Simulation summary

Crystal & Case & Theory & Shortest bond from adsorbate N to surface Ru [Å] & Longest C-N bond length within the adsorbate [Å] & C-C bond length within the adsorbate [Å] \\
\hline
Me-amd adsorbed on Ru(10-15) & Me-amd: N,N'-dimethylacetamidinate & rev-vdW-DF2 & 2.03 & 1.46 & 1.51 \\